First-principles data

Calculations on an O atom (of a hydroxyl; neighbours In at 2.12 Å (which has 5 O), Zn at 2.17 Å (5 O), In at 2.37 Å (6 O); H at 0.973 Å; 0.97 Å from the defect) at interstitial H (charge +1; as a hydroxyl; nearest metals Ga at 2.6 Å, Zn at 2.7 Å, In at 2.7 Å, In at 3.0 Å and In at 3.0 Å) in amorphous InGaZnO4 (cooled at 270 K/ps) with r2SCAN with half a core hole (remark: such values missed their lab check; a learned potential made the glass; includes a lasting rearrangement of the glass) yield a ΔE_onset (O K-edge XAS, relative to the same atom without the defect) of 1.42 eV and a defect-induced shift of the same atom's O K-edge absorption centroid of 1.35 eV.
With harmonic transition-state theory on rev-vdW-DF2, we obtain for detachment of the CCHCHCHCHCH ring from Ru(cyclo[CCHCHCHCHCH])* on Ru(0001), with both the ring and Ru remaining adsorbed (remark: this method missed its lab check on barriers; an adsorbate's ring lies on the surface, and has nearly left its metal) a log10 of the rate constant of the forward reaction in s⁻¹ at 200 °C of 9.3, a log10 of the rate constant of the forward reaction in s⁻¹ at 300 °C of 9.9 and a log10 of the rate constant of the forward reaction in s⁻¹ at 400 °C of 10.4.
Calculations on an I atom (bonded to Si, and to Si of the surface) of intact adsorbed SiH2I2 on (100)-oriented Si₀.₅Ge₀.₅ with a bare surface (tilted dimers, p(2×2) superstructure) (areal coverage of 0.82 per square nanometer) with PBEsol ΔSCF on r2SCAN+rVV10 geometries (remark: not checked against measurements; one random arrangement of the alloy; at best metastable, as a reacted form is lower) yield an I 3d5/2 binding energy minus that of I bonded to Si in gaseous SiH₂I₂ of -0.91 eV.
Calculations on the reaction of Hf(CH₃O)₄ with CH₃SH to form Hf(CH₃O)₃(CH₃S) and CH₃OH in the gas phase with PBE0-D3(BJ)//ωB97X-D3(BJ) (remark: the same calculation in ωB97M-V missed its lab check on activation energies; the saddle lies below the separated products) yield a H(TS) − H(separated reactants) at 298 K on the singlet (S = 0) surface of 4.5 kJ mol⁻¹.
Calculations on the recoil ejection of N from the surface of AlN(0001) with OH on three in four of the top Al atoms and H₂O on the rest (16.32 eV N recoil perpendicular to and away from the surface, site 2.87 Å below the outermost atom, 4 N–Al surface bonds, cell area 1.00 nm², 0 K, one run) with r2SCAN molecular dynamics yield a normal component of the N kinetic energy after 3.66 fs of 14.59 eV, a normal component of the N kinetic energy after 7.65 fs of 11.40 eV, a normal component of the N kinetic energy after 11.51 fs of 7.47 eV, a normal component of the N kinetic energy after 17.58 fs of 4.02 eV, a normal component of the N kinetic energy after 25.24 fs of 2.92 eV and a normal component of the N kinetic energy after 33.28 fs of 2.30 eV.
Calculations on an O vacancy with added N near the interface of amorphous SiO2 on amorphous InGaZnO4 (model 2) (0.5 Å into the amorphous InGaZnO4 from interface 1) with hybrid DFT (HSE06) (remark: one site in one model; this method missed its lab check) yield an isotropic 14N hyperfine parameter at the most spin-polarized atom in charge state +4 of 40.8 MHz.
With HISS, we obtain for the hydrogen–scandium complex (Hᵢ–Sc_Hf) in ordered Hf₀.₅Zr₀.₅O₂ (Pc, monoclinic) (N↑ − N↓ equivalent to 1 μB at q = -1 and 0 μB at q = -2) (remark: one charge is never the lowest (negative U)) a ΔQ (-1/-2) of 5.65 amu^½ Å and a maximum ionic displacement between the -1 and -2 charge states of 0.72 Å.
With HSE06 on r2SCAN geometries, we obtain for an O atom (bonded to 3 In at 2.06 to 2.13 Å) in amorphous In-Ga-Zn oxide (In:Ga:Zn = 3:1:1) (defect-free, quenched sample 5) (remark: such values missed their lab check; a learned potential made the glass) a C_Q(¹⁷O) of 2.94 MHz.
Calculations on a lithium substitutional on silicon in 3C-SiC (F4̄3m, cubic) (charge state -1, 2 unpaired electrons, free-carrier scattering neglected, defect concentration 1 × 10²⁰ cm⁻³) with HSE06 (partly with r2SCAN force constants) + T-matrix and Boltzmann transport (remark: the same calculation in r2SCAN missed its lab check on dopants that give free carriers; leaves out scattering by the defect's spin or reorientation; rough, as its electronic state depends on the k-points) yield a mean phonon-defect scattering rate τ⁻¹ at 2 THz from the mass perturbation VM alone of 0.036 ns⁻¹, a mean phonon-defect scattering rate τ⁻¹ at 3 THz from the mass perturbation VM alone of 0.18 ns⁻¹, a mean phonon-defect scattering rate τ⁻¹ at 4 THz from the mass perturbation VM alone of 0.58 ns⁻¹, a mean phonon-defect scattering rate τ⁻¹ at 6 THz from the mass perturbation VM alone of 2.9 ns⁻¹, a mean phonon-defect scattering rate τ⁻¹ at 8 THz from the mass perturbation VM alone of 11 ns⁻¹ and a mean phonon-defect scattering rate τ⁻¹ at 12 THz from the mass perturbation VM alone of 72 ns⁻¹.
Calculations on the etch step (*O)Si(OH)3 + H2O(g) + H2O(g) → *OH + H2O(g) + Si(OH)4(g) (H2O breaking the last Si-O back bond, with a second H2O as the proton's relay; once the site has reacted with 1 H2O) on amorphous SiO2 with 4.1 OH per nm² (at a site where one Si atom starts bonded to O at 1.61, O at 1.62, O at 1.63, O at 1.64 Å, 1.45 nm² cell) with transition-state theory on ωB97M-V//r2SCAN+rVV10 with a CCSD(T) cluster correction (remark: r2SCAN+rVV10 missed its lab check on barriers; a higher saddle may lie on the way; one patch of a glass that a learned potential made; one site of one small amorphous model; the products lie above the transition state; the surface is metastable, as it has a lower form) yield a log10 k (k in s⁻¹) at 25 °C, starting from the adsorbed state of -19.7, a log10 k (k in s⁻¹) at 250 °C, starting from the adsorbed state of -6.4 and a log10 k (k in s⁻¹) at 600 °C, starting from the adsorbed state of 0.6.
With r2SCAN on r2SCAN+rVV10 geometries, we obtain for a Pca2_1 ZrO₂ (010) slab in vacuum (2 cation layers) (polar axis [001], H₂O-covered surfaces (2 H₂O/27 Å² each)) (remark: the same calculation in r2SCAN+rVV10 missed its lab check; the bare film is only metastable) a reaction energy per H₂O taken up by the bare film (negative if exothermic) of -1.559 eV.
Calculations on the aqueous cleavage of the Si-Si bond of SiH(SiH3)2-SiH3 (a cluster model of silicon) by water (2 further explicit waters, in pure water, direct path with no adduct) with ωB97M-V/SMD//B3LYP-D4 (remark: this method missed its lab check) yield a gas-phase electronic contribution to the activation free energy at 25 °C of 172.3 kJ mol⁻¹, an implicit solvation contribution to the free energy barrier at 25 °C of -65.4 kJ mol⁻¹, a zero-point vibrational energy (ZPVE) contribution to the Gibbs energy of activation at 25 °C of 1.8 kJ mol⁻¹, a ΔH‡_thermal (25 °C, excl. ZPE) of -3.3 kJ mol⁻¹ and a −TΔS‡ at 25 °C of 46.4 kJ mol⁻¹.
Calculations on the band of the C-C stretch of CH3 bonded to C (mixed with the C-C stretch of C bonded to three C and Ru; the lower in wavenumber of 2 such; one mode per cell) at the reacting site after the step Ru(dmbd)(CO)3 → Ru(dmbd)(CO)2* + CO* (dmbd = 2,3-dimethylbutadiene) on clean Mo(110) (cell area 1.1 nm²) with rev-vdW-DF2 (remark: such values missed their lab check in r2SCAN+rVV10; the product may have lower forms) yield an ω_harm of 711 cm^-1.
With DD-PBE0 on HSE06 geometries, we obtain for the fluorine–arsenic complex (F_N–As_N) in GaN (charge +1, spin 1/2, about C1 symmetry, nucleus: N with 4 Ga at 1.92 to 1.96 Å, 3.37 Å from the atom with the most spin, mean of 2 alike) (remark: this charge is never the stable one) an a_iso(¹⁴N) of 19.3 MHz, a ¹⁴N anisotropic hyperfine constant b (A∥ = a + 2b) of 3.07 MHz and a net unpaired spin inside the atomic Voronoi polyhedron of 0.065 electrons.
With HSE06 ΔSCF on r2SCAN+rVV10 geometries, we obtain for an F atom (bonded to Hf of the surface; accepting an H bond from O) of reacted NF3 (split into FNO (with O from the slab, with no bond to the surface) and 2 × F (on Hf)) on hydroxyl-covered m-HfO₂(1̄11) with terminal OH at 2.3/nm², bridging OH at 2.3/nm² and H₂O at 2.3/nm² (areal coverage of 0.76 per square nanometer) (remark: its lab check passed, but had no case like this; other products may be lower) a F 1s BE (vs. E_vac of the adsorbate-free surface, one-point calibration to experiment) of 689.03 eV.
Calculations on a single Ni adatom at a close-packed step of Ni(100) with transition-state theory on RPBE (remark: the same calculation in r2SCAN+rVV10 missed its lab check on barriers) yield a jump rate per path over the step edge to the lower terrace at 25 °C of 0.00016 s⁻¹, a jump rate per path over the step edge to the lower terrace at 100 °C of 0.32 s⁻¹, a jump rate per path over the step edge to the lower terrace at 250 °C of 1800 s⁻¹ and a jump rate per path over the step edge to the lower terrace at 400 °C of 220000 s⁻¹.
Calculations on the vacancy–sulfur complex (V_B–S_N) in cubic BN (charge +1, spin 1/2, about Cs symmetry, nucleus: B with 4 N at 1.55 to 1.58 Å, 1.55 Å from the atom with the most spin, mean of 2 alike) with hybrid DFT (HSE06) (remark: may be spin-contaminated) yield a boron-11 quadrupole coupling constant (QCC) of 0.32 MHz, a quadrupole asymmetry parameter of 0.11, a net unpaired spin inside the atomic Voronoi polyhedron of -0.003 electrons, a s-orbital spin population in the atom's PAW sphere of -0.004 electrons and an integrated p spin density inside the atomic PAW sphere of -0.010 electrons.
Calculations on a C atom (bonded to H and 2 C, and to O of the surface) of intact adsorbed CpH on p(2×2)-O/Ir(111) (0.25 ML, fcc hollow) (areal coverage of 0.98 per square nanometer) with r2SCAN+rVV10 (remark: a bond of the surface opens) yield a C–H bond length of 1.09 Å, a d_min(C–C) of 1.54 Å, a length of the longest carbon–carbon bond of 1.55 Å, a d(C–O_surf) of 1.43 Å and a vertical offset Δz from the highest non-H atom of the pre-adsorption surface of 1.4 Å.
Calculations on a C atom (bonded to N and 3 C) of gaseous tert-butylamine (tBuNH2) (gas phase, single molecule) with CCSD(T) with a fixed core hole on r2SCAN+rVV10 geometries yield a shift in C 1s core ionisation energy relative to carbon attached to 4 H in CH₄ gas of 0.52 eV.
With DFT (r2SCAN), we obtain for bulk GaP (F-43m) in which 1.56% of the gallium sites are occupied by tin (impurity density 3.9×10²⁰ cm⁻³) (periodic charge-neutral doping, pristine r2SCAN lattice constants, SOC not included) (remark: not checked against measurements; one dopant per cell can't show mixed charge states) a free electrons per dopant of 1.
With transition-state theory on r2SCAN+rVV10, we obtain for the reaction Ge-Se + HF → Ge-F + H-Se of one molecule with one Ge-Se bond in amorphous GeSe (at one 2.55 Å bond picked for a low transition state, with the attacked Ge bonded to 2 Se, and the leaving Se to 2 Ge at an angle of 107° to the bond) (remark: not checked against measurements; a learned potential made the glass; the attacked bond doesn't fully break; no tunnelling or back reaction) a log10(A/s⁻¹) at 900 °C (ZPE term included in A) of 13.2.
With r2SCAN+rVV10, we obtain for the reaction Ca-O + NH3 → Ca-NH2 + H-O of one molecule with one Ca-O bond in CaMgSi₂O₆ in non-crystalline form (at one 2.38 Å bond picked for a low transition state, with the attacked Ca bonded to 5 O, and the leaving O to 1 Si and 3 Ca at angles of 112°, 118° and 136° to the bond, with the molecule beside it, before it reacts) (remark: a learned potential made the glass; other bonds change too) an attacked-Ca Bader charge of 1.64 e, a Bader charge of the leaving oxygen of -1.57 e, a Bader charge q of the N from the incoming molecule of -1.43 e and a net Bader charge on the transferring H of 0.50 e.
Calculations on the gas-phase dissociative ionization e⁻ + MnCp(CO)(NCMe) → MnCp(NCMe)⁺ (rearranged) + CO + 2 e⁻ (NCMe: acetonitrile) with B2GP-PLYP-D3(BJ)//ωB97X-D3(BJ) (remark: not checked against measurements; a ground state's spin is unsure; spin-contaminated) yield a thermochemical threshold Eth(0 K) of 5.25 eV.
Calculations on gaseous Dy(C5H5)2Cl in the saturated vapor over solid Dy(C5H5)2Cl (chain structure, space group P212121, 4 formula units per primitive cell) with r2SCAN-D4//rev-vdW-DF2 (remark: the same calculation in rev-vdW-DF2 missed its lab check on differences between like compounds; melting and decomposition are ignored; this method overstates metal-organics' vapor pressures, on average over tenfold; a very soft mode may overstate the entropy and pressure) yield a mole fraction in the saturated vapor at a total pressure of 1 Torr of 3.1e-06.